First-principles data

Ta diffusion along the (21-31) twin boundary in hcp Ru; RPBE (remark: the same calculation in r2SCAN missed its lab check; may depend on the cell's width); diffusion barrier of the Ta interstitial or interstitialcy along [-12-1-3]: 1.71 eV; migration barrier of the Ta interstitial or interstitialcy (in the plane, perpendicular to [-12-1-3]): 1.71 eV